Computed values

C-type yttrium oxide, Zr_Y, charge -1, on the Y site with 6 O at 2.25 to 2.33 Å, atom: Y with 6 O at 2.24 to 2.45 Å, 3.5 Å from the defect
functional: r2SCAN ΔSCF
remark: such values missed their lab check, which had only other elements
ΔE_B(Y 3d) relative to the same site in the perfect lattice: -1.00 eV
Y 3d core-level binding energy shift relative to the average over Y sites in the perfect crystal: -1.03 eV
initial-state contribution to the Y 3d core-level shift relative to the same site in the perfect crystal: -0.44 eV
final-state term of the Y 3d CLS (referenced to the equivalent site in the defect-free bulk): -0.56 eV

hafnium oxide, Hf PKA, monoclinic (baddeleyite), β = 99° with a < b < c, 7-coordinated by O, N = 192, T = 0 K, recoil roughly 3° off a bond, towards that neighbour, 3° from the direction to a bonded neighbour, 112° from the c axis, 0.2 Å miss distance from the O atom 2.0 Å ahead, one trajectory, recoil energy 51.4 eV
functional: PBEsol on r2SCAN geometries
remark: not checked against measurements
max. PE over trajectory frames (perfect lattice taken as zero): 31.66 eV

O diffusion in bulk Mo
functional: r2SCAN+rVV10
remark: the same calculation in r2SCAN missed its lab check; the path in the bulk is nearly flat, and its top is unsure
energy barrier for interstitial O migration: 0.01 eV

zinc blende SiGe (F-43m, No. 216), Ta_Si, an ordered alloy, charge 0, spin 1/2, about D2d symmetry, nucleus: Si with 4 Ge at 2.39 to 2.40 Å, 7.87 Å from the atom with the most spin, mean of 8 alike
functional: r2SCAN on HSE06 geometries
net spin within the atom's Voronoi cell: 0.001 electrons

rutile GeO2 (P42/mnm) with Zr on 2.08% of the Ge sites (7.5×10²⁰ cm⁻³), periodic array of neutral dopants, at the undoped r2SCAN lattice, no spin-orbit coupling
functional: TASK on r2SCAN geometries
remark: not checked against measurements
doped-to-undoped conduction band velocity ratio at the filling level for one electron per dopant, corrected for supercell band folding: 0.98
spectral weight retained by the unfolded CB at the energy that one electron per dopant would fill it to: 96 %
Zr-projected weight of the conduction band at the E_F expected for one electron per dopant: 0.4 %
site-projected conduction-band weight (replaced atom, before doping, at the level reached with one electron per dopant): 1.2 %

zinc-blende InP (F-43m), N on P's site next to P on In's site, charge +1, spin 1/2, about C3v symmetry, nucleus: N with 3 In at 2.21 Å, part of the defect and with the most spin
functional: r2SCAN on HSE06 geometries
remark: this charge is never the stable one; in a test radical the isotropic part was over 25% off the all-electron value
a_iso(¹⁴N): 59.4 MHz
¹⁴N anisotropic hyperfine constant b (A∥ = a + 2b): 36.8 MHz

MgO (Fm-3m), Ti on Mg's site next to interstitial H, charge +1, C3v symmetry, local vibrational mode: the highest of 2, mainly a stretch of Ti-H
functional: DFT-r2SCAN
mode kinetic energy fraction on the defect H: 0.98
fractional contribution to the mode kinetic energy from a Ti neighbour 1.56 Å away from the H of the defect: 0.02
angle of the mode eigenvector to a ⟨111⟩ axis at the defect's hydrogen atom: 0 °

IGZO (P2/m, No. 10), Al_Ga–F_i center, ordered-cation model, N↑ − N↓ equivalent to 3 μB at q = +2 and 2 μB at q = +1
functional: DFT-r2SCAN
remark: the same atoms are lower as another defect; one charge would lose its carrier to a band; depends on the cell's size; from an extrapolated curve; such barriers missed their lab check, and real ones can be far lower
classical barrier to hole trapping by the defect in charge state +1, from configuration-coordinate curves: 0.37 eV

bare Si(100) in the p(2×2) buckled-dimer reconstruction, C atom (bonded to H and 2 C; one of 3 alike) of intact adsorbed phenol, at a coverage of 0.85/nm²
functional: r2SCAN on r2SCAN+rVV10 geometries
ground-state q_Bader(C): -0.15 e
C Bader charge (core-hole state, incl. hole charge): -1.23 e
Bader electron gain ΔN of the adsorbate in response to core ionization (overestimates the transferred charge): 0.33
range of initial-state C 1s core-level shifts among like atoms (max − min): 0.30 eV

β-Si3N4(10-10) with 4.5 NH2 and 4.5 NH per nm², in which F has replaced 0.8 NH2 per nm², simulation cell with a 1.32 nm² cross-section parallel to the surface
functional: HSE06//r2SCAN+rVV10
valence band maximum of the slab's upper half relative to vacuum: -5.64 eV
LUMO level of the upper half of the slab relative to vacuum: -0.77 eV

non-crystalline Ga-Zn oxide of metal composition Ga:Zn = 1:5, O atom (bonded to 4 Zn; 3.26 Å from the defect) at an O vacancy holding two H (charge 0; as two H on metals; the missing O was bonded to 4 Zn; nearest metals Zn at 2.0 Å, Zn at 2.1 Å, Zn at 2.4 Å, Zn at 2.8 Å and Zn at 2.9 Å)
functional: DFT-r2SCAN
remark: not checked against measurements; a learned potential made the glass; includes a lasting rearrangement of the glass; with the core hole its sign may differ
O 1s binding energy shift without final-state effects, relative to the O average in the defect-free film: 0.06 eV
initial-state ΔBE(O 1s) vs. the same atom without the defect: 0.03 eV

single gas-phase pair of neutral Lu and Hg atoms, lowest-energy spin-unrestricted solution found
functional: scalar-relativistic r2SCAN
net unpaired electron count at an internuclear distance of 0.45 Å: 3
net unpaired electron count at an internuclear distance of 0.5 Å: 1
net unpaired electron count at an internuclear distance of 0.6 Å: 1
net unpaired electron count at an internuclear distance of 0.7 Å: 1
net unpaired electron count at an internuclear distance of 0.8 Å: 1
net unpaired electron count at an internuclear distance of 0.9 Å: 1

amorphous mixed oxide of indium, gallium and zinc in the atomic proportions 2:1:3, Zn atom (bonded to 4 O; 3.98 Å from the defect) at interstitial H (charge -1; as a hydroxyl; nearest metals Zn at 2.4 Å, Zn at 2.5 Å, Ga at 2.5 Å, In at 2.8 Å and Ga at 3.0 Å)
functional: HSE06 on r2SCAN geometries
remark: such values missed their lab check; a learned potential made the glass; metals trap two of the electrons, and in HSE06 such forms are almost never as stable as charge +1; includes a lasting rearrangement of the glass
QCC C_Q for Zn-67: 30.3 MHz

the third intermediate in the aqueous cleavage of the Si-N bond of SiF3-NHCH3 (a cluster model of SiCN) by H3PO4, 3 further explicit waters, etchant at 1 mol/L, associative path; at this point: adduct
functional: B3LYP-D4/C-PCM
d(Si–N) for the bond to the leaving group: 1.932 Å

non-crystalline In-Zn oxide of metal composition In:Zn = 5:1, In atom (bonded to 6 O; 3.84 Å from the defect) at an O vacancy (charge +2; the missing O was bonded to 2 In and 2 Zn; nearest metals Zn at 2.3 Å, In at 2.4 Å, In at 2.4 Å, Zn at 2.7 Å and In at 3.8 Å)
functional: LAK on r2SCAN geometries
remark: such values missed their lab check, which had only other elements; a learned potential made the glass
¹¹⁵In C_Q: 180 MHz

sphalerite (zinc sulfide), Ni_i
functional: DD-RSH-CAM
remark: a lower state may be missing; this method missed its lab check on levels
full width at half maximum of the emission band at 300 K for electron capture at charge +2: 0.37 eV

(111) surface of germanium with every outermost atom terminated by a single hydrogen atom, etch step (*Ge)3GeCl + HCl(g) → (*Ge)2GeCl2 + *GeH (HCl breaking the Ge-Ge back bond), computational cell spanning 1.25 nm² in the surface plane
functional: HSE06-D3(BJ)//r2SCAN+rVV10 with a ωB97M-V cluster correction
remark: r2SCAN+rVV10 missed its lab check on barriers
E(TS) − E(adsorbed reactants): 2.29 eV
transition-state energy minus the sum of the isolated reactant energies: 2.06 eV
backward activation energy E_a,b: 1.58 eV

HCHO(ads) → CH2(ads) + O(ads) on HfSi(210) (Si termination, b < c < a setting)
functional: rev-vdW-DF2
remark: this method missed its lab check
forward activation barrier from the adsorbed reactant: 0.80 eV
E_TS − E(gas-phase reactant): -1.10 eV

4H-silicon carbide, P_C–P_Si center, at the h site of C and the k site of Si, spin moment 1 μB in charge state +1 and 0 μB in charge state 0
functional: DFT-HSE06
remark: one charge is never the lowest (negative U); such energies were too low in their lab check
E_em for electron capture at q = +1 (vertical, if radiative): 0.10 eV
vertical optical ionization energy, electron to the conduction band, initial charge state 0: 1.52 eV
vertical emission energy for recombination of a valence band hole with the defect in charge state 0: 1.62 eV
vertical photoionisation energy for hole release from charge state +1: 3.05 eV

gallium phosphide (F-43m, No. 216), As_Ga at the P core of the 30° Shockley partial dislocation, Burgers vector 1/6⟨112⟩, line along ⟨110⟩, glide plane (111), core structure: glide set, with its core atoms paired along the line, one defect per 15.4 Å of line
functional: dielectric-dependent r2SCAN hybrid on r2SCAN geometries
remark: the same calculation in r2SCAN missed its lab check in Si
E_b to the dislocation (E_b > 0 attractive), E_F at midgap, q_core = 0, q_bulk = +1: 1.26 eV

near-interfacial aluminum vacancy in the Al2O3/Al0.25Ga0.75N(0001) system, interface 1: Ga-polar Al0.25Ga0.75N(0001) against Al2O3, site 0.8 Å into Al0.25Ga0.75N with 3 N and 1 O neighbours
functional: DFT-HSE06
remark: one site in one model; the defect moves or rebonds away from this site
net magnetic moment (spin only) in charge state +3: 0.00 μ_B
minimum N–N distance across the vacancy (q = +3): 1.11 Å

amorphous In-Ga-Zn oxide (In:Ga:Zn = 2:1:1), H atom (neighbours In at 2.02 Å (which has 5 O), Zn at 2.02 Å (3 O), In at 2.09 Å (4 O); nearest O at 2.43 and 2.54 Å) at an O vacancy with one H 2.0 Å away (charge 0; as H on metal; the missing O was bonded to 2 In and 2 Zn; the metals nearest to the vacant site are In at 2.1 Å, In at 2.2 Å, Zn at 2.2 Å, Zn at 2.4 Å and Zn at 3.4 Å)
functional: LAK on r2SCAN geometries
remark: not checked against measurements; a learned potential made the glass; it may ionize in a larger cell; this form is never the stable one in HSE06
¹H Fermi contact hyperfine coupling: 59.9 MHz
smallest-magnitude principal value of the ¹H hyperfine tensor: 56.4 MHz
principal value of A(¹H) with the second-largest magnitude: 57.3 MHz
¹H A-tensor principal value (largest by absolute value): 65.9 MHz

gas-phase proton-transfer reaction RhCl3 + CH3SH → Rh(CH3S)Cl2 + HCl
functional: ωB97X-D3(BJ)
Rh-S distance (new bond, first product): 2.12 Å
Mayer bond order between the newly bonded Rh and S atoms in the first product: 1.41
charge on Rh in the first product from Hirshfeld population analysis: 0.38 e
length of the new hydrogen–chlorine bond in the second reaction product: 1.28 Å
H-Cl Mayer BO (bond formed, product 2): 0.99

gallium nitride, Fe_Ga–O_N center, charge +1, spin 5/2, about Cs symmetry, nucleus: N with 1 Fe at 1.94 Å and 3 Ga at 1.95 to 1.96 Å, 1.94 Å from the atom with the most spin
functional: DD-PBE0 on HSE06 geometries
a_iso(¹⁴N): 4.80 MHz
¹⁴N anisotropic hyperfine constant b (A∥ = a + 2b): 0.98 MHz
e²Qq/h (¹⁴N): -0.60 MHz
net spin within the atom's Voronoi cell: 0.193 electrons

α-quartz SiO2(10-10) with 7.6 vicinal silanols per nm², recoil ejection of Si(OH) from the surface, kick along the outward normal to the group Si(OH) as a whole, which has 3 Si-O bonds to the surface and whose Si lies 1.35 Å below the highest atom, 1.31 nm² cell at 0 K, one trajectory after a recoil of 26.13 eV, the departing fragment being the kicked atoms with any ligands that hung on them, less any that have broken away
functional: r2SCAN molecular dynamics
E_⊥ of the departing fragment at 5.13 fs: 23.28 eV
E_⊥ of the departing fragment at 10.42 fs: 18.24 eV
E_⊥ of the departing fragment at 17.06 fs: 13.02 eV
E_⊥ of the departing fragment at 23.34 fs: 9.95 eV
E_⊥ of the departing fragment at 32.02 fs: 6.70 eV
E_⊥ of the departing fragment at 42.38 fs: 3.76 eV

hafnium nitride (Fm-3m, No. 225), beryllium diffusion by exchange with a vacancy, Hf-substitutional, in a pair with V_Hf, rich limits at Δμ_i = 0 or zero vacancy formation energy, whichever is reached first, without other compounds
functional: RPBE on r2SCAN geometries
remark: the same calculation in r2SCAN missed its lab check; diffusion in real samples may be far faster
diffusion activation energy at the equilibrium vacancy concentration under Hf-rich conditions: 3.65 eV
diffusion activation energy at the equilibrium vacancy concentration under N-rich conditions: 2.88 eV

Ta at the Σ13 (320)[001] symmetric tilt grain boundary in fcc Cu, most stable site, one solute atom per 0.69 nm²
functional: DFT-r2SCAN
distance from the Ta solute to the nearest Cu atom: 2.68 Å
Bader partial charge of the Ta impurity atom: 1.23 e
V_Voronoi of the Ta solute: 14.1 Å3

M-phase (P21/c) Hf0.5Zr0.5O2 (001) film with 6 layers of metal ions and vacuum on both sides, Hf and Zr in alternate planes, 2×1 cell, bare, doped with 1 La for Hf and 1 interstitial H per 53 Å² cell, dopants in the second cation layer at the face with the lower vacuum level before doping
functional: PBEsol on r2SCAN+rVV10 geometries
remark: the same calculation in r2SCAN+rVV10 missed its lab check; includes a move of the H to the surface
E_seg vs. slab center (negative favors segregation): -0.187 eV per La

P42/nmc-phase Hf0.5Zr0.5O2 whose cation sites are 6.25% Al and whose anion sites are 3.12% H, cell and ions relaxed to zero stress, single Hf15Zr15Al2O62H2 SQS cell
functional: HSE06 on r2SCAN+rVV10 geometries
remark: the same calculation in r2SCAN+rVV10 missed its lab check; the tetragonal cell is distorted, and is tetragonal only on average
E − E_Pca2_1: 11.8 meV per formula unit

substitutional Na on the Ta site in amorphous Ta50N32O18, site average
functional: PBEsol on r2SCAN geometries
remark: not checked against measurements; a learned potential made the glass; only 2 sites gave a value; sites were chosen for an easy hop of the host's atom
dopant–vacancy pair binding energy, adjacent Ta vacancy, positive if attractive: -0.01 eV
vacancy-assisted diffusion activation energy measured from the Ta self-diffusion value (difference of migration barriers, less the binding to the vacancy): -1.59 eV

wurtzite GaN (10-10) slab model (space group P63mc, 6 cation layers, no substrate), 2×1 cell, bare, 1 In_Ga per 33 Å² cell, dopants in the outermost cation layer
functional: r2SCAN+rVV10
remark: this method missed its lab check
ΔE_seg(In) relative to the middle of the film, < 0 if favorable: -0.250 eV per In

non-crystalline Ga-Zn oxide of metal composition Ga:Zn = 5:1, O atom (bonded to 3 Ga; 2.86 Å from the defect) at interstitial H (charge -1; as H on metal; nearest metals Zn at 1.6 Å, Ga at 1.7 Å, Ga at 3.0 Å, Ga at 3.1 Å and Ga at 3.6 Å)
functional: DFT-r2SCAN
remark: such values missed their lab check; a learned potential made the glass; usually not the lowest form at this charge
NQCC C_Q for ¹⁷O: 5.56 MHz
EFG asymmetry parameter η: 0.36